HSE06@PBE predicts that a (100)-oriented surface of ferroelectric orthorhombic hafnium(IV) oxide (10.4 Å film) has a calculated minimum direct band gap of 5.985 eV. In experiments on bulk HfO2 (phase not stated), the smallest direct gap is 5.9 eV.
DFT (r2SCAN) predicts that Sn substituting for Nb in Zr3NbC4 (R-3m) (1 in 4) has a ΔE_sub of 5.37 eV.
PET-OMAD-S (machine-learned potential) predicts that In6AlBN2P6 (Imm2) has a bulk modulus B of 85 GPa.
DFT-PBEsol predicts that tetragonal ordered PtNiSi0.5Ge1.5 (I4mm) has a mixing enthalpy with respect to P4mm PtNiSi2 and P4mm PtNiGe2 of 9.563 meV atom⁻¹.
DFT (LDA) gives cubic ordered Sc0.75Al0.25N (Pm-3m) a calculated electronic band gap of 0.22 eV.
optB86b-vdW gives a neutral Ti vacancy (site 3 of 3) in Ti3MoSi4 (Pmmm) (under -1.5% of biaxial strain in the (010) plane (on the ordered crystal's own axes), 32-atom cell) a density of states within about 0.4 eV of the Fermi energy of 0.591 states/eV per atom.
DFT-PBE gives a (10-10)-oriented surface of indium mononitride (InN) (9.2 Å film) an IP of 4.99 eV.
SevenNet-0 (machine-learned potential) predicts that cubic CoAu3 (Pm-3m) (remark: not the ground state) has a formation energy per atom of 0.24 eV/atom.